First-principles data

Within SevenNet-l3i5 (machine-learned potential), BeMg4Se3Te2 (Imm2) is found to have a frequency of the lowest Γ-point optical mode (negative values denote imaginary frequencies) of 42.40 cm-1.